{"compound": "Li3Ti3Ir3Sn2Si", "space_group": "Imm2", "method": "r²SCAN", "avg. distance from Si to its 8 NNs [Å]": 2.575}